DFT results

Crystal  Space group  System  Method  Remark  Surface energy [J/m2]
Fr₂S₂Te  Cmc2₁  (110)-oriented surface, thickness t = 19.2 Å  HSE06  -  0.1
scheelite-type O₄ScV  I4₁/a  (001)-oriented surface, thickness t = 7.9 Å  PBEsol+U  -  0.6
CoCu7  P21/m  (010) surface, 5.0 Å film  HSEsol  doubtful: it includes the strain energy of another functional's geometry  1.8
GeTe₂  I-42d  (110)-oriented surface, thickness t = 10.3 Å  PBEsol  -  0.4
AsN₂SZr₄  P-6m2  (11-20)-oriented surface, thickness t = 8.4 Å  r2SCAN+D3(BJ)  -  2.1
SrAl2TiO6  C2/c  (010) surface, 11.0 Å film  AM05  doubtful: it includes the strain energy of another functional's geometry  2.0
Nb2Ru3In  P4/mmm  (110) surface, 9.0 Å film  vdW-DF-cx  doubtful: it includes the strain energy of another functional's geometry  2.2
TaMoN2  P-3m1  (11-20) surface, 8.6 Å film  PBEsol  -  2.7
AgAuSn₂  P2₁/m  (010)-oriented surface, thickness t = 4.3 Å  PBEsol  -  0.7
Nb₆Ta  I4/mmm  (100)-oriented surface, thickness t = 8.2 Å  PBEsol  -  2.6
MgCdS2  R3m  (11-20) surface, 10.2 Å film  SevenNet-0 (machine-learned potential)  -  0.5
AuBiSn₂  R-3m  (11-20)-oriented surface, thickness t = 4.2 Å  rMS-RPBEl  doubtful: it includes the strain energy of another functional's geometry  0.3
Ge₆NiY₂  Amm2  (010)-oriented surface, thickness t = 7.9 Å  r2SCAN+SOC  doubtful: it includes the strain energy of another functional's geometry  1.1
Au2Ag3  R-3m  (10-11) surface, 9.9 Å film  PET-MAD-S 1.6 (machine-learned potential)  -  1.1
FePtTa₄  P4/mcc  (101)-oriented surface, thickness t = 5.9 Å  HSE06  doubtful: it includes the strain energy of another functional's geometry  2.8
Ag₃Pt  R-3m  (11-20)-oriented surface, thickness t = 7.0 Å  r²SCAN  -  1.3
AlLaMgNi  Cmc2₁  (110)-oriented surface, thickness t = 7.9 Å  r2SCAN+rVV10  -  1.4
F₆Fr₂RhTl  Fm-3m  (110)-oriented surface, thickness t = 6.5 Å  TM  doubtful: it includes the strain energy of another functional's geometry  0.3
YGe  I41/amd  (001) surface, 16.0 Å film  PET-MAD-S 1.6 (machine-learned potential)  -  1.0
CoPtSi  F-43m  (110)-oriented surface, thickness t = 5.8 Å  MACE-MPA-0 (machine-learned potential)  -  1.7
GaIn₆Sn₂  C2/m  (100)-oriented surface, thickness t = 12.4 Å  LDA  doubtful: it includes the strain energy of another functional's geometry  0.6
Al₃NiY  Pnma  (010)-oriented surface, thickness t = 8.0 Å  rev-vdW-DF2  doubtful: it includes the strain energy of another functional's geometry  1.7
F₇SrTa  P2₁/m  (010)-oriented surface, thickness t = 14.4 Å  LDA  doubtful: it includes the strain energy of another functional's geometry  0.4
BInNP  Cm  (010)-oriented surface, thickness t = 6.0 Å  PBEsol  doubtful: the cells may differ in a second way, such as a distortion that only some of them made, so their differences needn't come from the stated change  0.1
Pd3Sb2  Ibam  (010) surface, 21.7 Å film  PBEsol  -  0.7
CaY4Rh5  P4/mmm  (101) surface, 10.0 Å film  HSE06  doubtful: it includes the strain energy of another functional's geometry  1.7
Cu₇Rh₃  C2/m  (110)-oriented surface, thickness t = 10.5 Å  WC  doubtful: it includes the strain energy of another functional's geometry  2.4
UNi2As2  P4/nmm  (100) surface, 8.3 Å film  HSE06  doubtful: it includes the strain energy of another functional's geometry  1.0
Sr2Cu2Zn  Immm  (100) surface, 4.2 Å film  HSE06  doubtful: it includes the strain energy of another functional's geometry  0.6
Co₃Fe₂Ge  P-3m1  (10-10)-oriented surface, thickness t = 3.4 Å  HSE06  doubtful: it includes the strain energy of another functional's geometry  2.3
Ge₂STe  P2₁/m  (010)-oriented surface, thickness t = 4.0 Å  r²SCAN  -  0.2
PtSbYb  F-43m  (110)-oriented surface, thickness t = 9.2 Å  r²SCAN  doubtful  1.0